Calculated properties

low-cristobalite SiO2 (101) facet terminated by single silanols at 4.9/nm², C atom (in C4H11NSi; bonded to 3 H and C; one of 2 alike) of the adsorbed product of the step O-SiH2(NEt2)* + H → O-SiH(NEt2)* + H2 (earlier: SiH2(NEt2)2 binds at O-H and loses NEt2 as HNEt2), adsorbed at a surface density of 0.61 × 10¹⁴ per cm² by r2SCAN+rVV10 (remark: the product may have lower forms) → length of the C–H bond 1.09 angstrom, C-C bond distance 1.52 angstrom, height z (z = 0 at the top heavy atom of the adsorbate-free surface) 1.7 angstrom
Ru(0001), with a quarter layer of O in hcp hollows (2×2), C atom (bonded to H, 2 C and Ru; one of 4 alike) of intact adsorbed tricarbonyl(1,3-cyclohexadiene)ruthenium, coverage 0.99 per nm² by r2SCAN+rVV10 → length of the C–H bond 1.09 angstrom, shortest C–C bond length 1.42 angstrom, largest bond length d(C–C) 1.51 angstrom, length of the C–Ru bond 2.24 angstrom, height z (z = 0 at the top heavy atom of the adsorbate-free surface) 3.0 angstrom